Calculated properties

Within RPBE//r²SCAN+rVV10, the reaction Cd(hfac)* + F* → Cd vacancy + CdF(hfac)(g) at a top Cd atom (originally bonded to 7 F) on CdF2(111) (1.50 nm² cell) (remark: not checked against measurements) is found to have a desorption energy of the etching product of 1.35 eV.
Within RPBE//r²SCAN+rVV10, the reaction Hf(CH3COO)2* + 2 F* → Hf vacancy + HfF2(CH3COO)2(g) at a top Hf atom (originally bonded to already come out onto the surface, 6.3 Å from its site, and has 6 F) on HfO2(-111) (monoclinic, fluorinated surface, 18.3 F/nm²) (in a rebuilt form of the surface, 1.31 nm² cell) (remark: not checked against measurements; crowded by its periodic images; the surface has many rebuilt forms, and lower ones may exist; the surface is metastable, as it has a lower form) is found to have a desorption energy of the etching product of 0.22 eV.
The reaction Zn(py)2* + 2 F* → Zn vacancy + ZnF2(py)2(g) (py = pyridine) at a top Zn atom (originally bonded to 4 F and 1 O) on fluorinated wz-ZnO(10-10), 11.9 F nm⁻² (1.34 nm² cell) was studied in RPBE//r²SCAN+rVV10 (remark: not checked against measurements; the surface is metastable, as it has a lower form), where its desorption energy of the etching product equals 0.33 eV.
Within rev-vdW-DF2//r²SCAN+rVV10, the reaction Y(hfac)2* + F* → Y vacancy + YF(hfac)2(g) at a top Y atom (originally bonded to 3 O and 3 F) on Y2O3(111) (bixbyite, Ia-3, fluorinated surface, 3.1 F/nm²) (1.94 nm² cell) (remark: not checked against measurements; a state may be metastable) is found to have a desorption energy of the etching product of 6.40 eV.
The reaction Sc(HCOO)* + 2 F* → Sc vacancy + ScF2(HCOO)(g) at a top Sc atom (originally bonded to 5 F) on fivefold site on the (100) surface of ScF3 (1.62 nm² cell) was studied in HSE06-D3(BJ)//r²SCAN+rVV10 (remark: not checked against measurements; the vacancy's form may be peculiar to r2SCAN+rVV10), where its desorption energy of the etching product equals 6.19 eV.
The reaction In(HCOO)3* + 3 H* (on O) → In vacancy holding 3 H + In(HCOO)3(g) at a top In atom (originally bonded to 5 O) on clean In2O3(111), bixbyite (D5_3) structure (1.78 nm² cell) was studied in ωB97M-V//r²SCAN+rVV10 (remark: not checked against measurements; a state may be metastable; the last uptake includes an O atom's return to its site), where its desorption energy of the etching product equals 3.98 eV.
Within HSE06-D3(BJ)//r²SCAN+rVV10, the reaction Al(Me2amd)2* + F* → Al vacancy + AlF(Me2amd)2(g) (Me2amd = N,N'-dimethylacetamidinate) at a top Al atom (originally bonded to 4 F and 2 O) on amorphous AlOF (in a rebuilt form of the surface, 1.39 nm² cell) (remark: not checked against measurements; a state may be metastable; one site of one small amorphous model) is found to have a desorption energy of the etching product of 4.41 eV.
Within HSE06-D3(BJ)//r²SCAN+rVV10, the reaction La(acac)3* → La vacancy + La(acac)3(g) at a top La atom (originally bonded to 8 Cl) on LaCl3(10-10) (1.96 nm² cell) (remark: not checked against measurements) is found to have a desorption energy of the etching product of 4.48 eV.
The reaction AlCl3(NH3)* + 3 H* (on O) → Al vacancy holding 3 H + AlCl3(NH3)(g) at a top Al atom (originally bonded to 3 O) on bare amorphous Al2O3 (1.11 nm² cell) was studied in RPBE//r²SCAN+rVV10 (remark: not checked against measurements; a state may be metastable; one patch of a glass that a learned potential made), where its desorption energy of the etching product equals 1.24 eV.
The reaction Ga(N2H4)* + 3 F* → Ga vacancy + GaF3(N2H4)(g) at a top Ga atom (originally bonded to 3 F and 2 O) on fluorine-passivated β-Ga2O3(010) with 11.6 fluorine atoms per nm² (1.37 nm² cell) was studied in RPBE//r²SCAN+rVV10 (remark: not checked against measurements; the surface is metastable, as it has a lower form), where its desorption energy of the etching product equals 2.30 eV.
Within RPBE//r²SCAN+rVV10, the reaction AlCl2* + F* → Al vacancy + AlFCl2(g) at a top Al atom (originally bonded to 5 F) on (11-20)-oriented α-AlF3 (1.39 nm² cell) (remark: not checked against measurements; a state may be metastable) is found to have a desorption energy of the etching product of 1.28 eV.
Within RPBE//r²SCAN+rVV10, the reaction Hf(hfac)3* + F* → Hf vacancy + HfF(hfac)3(g) at a top Hf atom (originally bonded to 6 F) on amorphous HfF4 (1.39 nm² cell) (remark: not checked against measurements; a state may be metastable; crowded by its periodic images; includes a rearrangement of the surface; one site of one small amorphous model) is found to have a desorption energy of the etching product of -2.37 eV.
Within HSE06-D3(BJ)//r²SCAN+rVV10, the reaction Co(py)* + 2 Cl* → Co vacancy + CoCl2(py)(g) (py = pyridine) at a top Co atom (originally bonded to 5 Cl) on CoCl2(10-14) (1.49 nm² cell) (remark: not checked against measurements) is found to have a desorption energy of the etching product of 2.87 eV.
The reaction Zn* + 2 F* → ZnF2(g) at the added Zn atom (originally bonded to 5 F) on ZnF2(110) with one added ZnF2 unit (1.65 nm² cell) was studied in RPBE//r²SCAN+rVV10 (remark: not checked against measurements), where its desorption energy of the etching product equals 0.72 eV.
The reaction Ni(SMe2)* + 2 Cl* → Ni vacancy + NiCl2(SMe2)(g) at a top Ni atom (originally bonded to 5 Cl) on NiCl2(10-14) (1.44 nm² cell) was studied in r²SCAN+rVV10 (remark: not checked against measurements), where its desorption energy of the etching product equals 3.35 eV.
The reaction Zr(CH3)3* + F* → Zr vacancy + ZrF(CH3)3(g) at a top Zr atom (originally bonded to 6 F) on amorphous ZrF4 (1.39 nm² cell) was studied in RPBE//r²SCAN+rVV10 (remark: not checked against measurements; one site of one small amorphous model), where its desorption energy of the etching product equals 0.62 eV.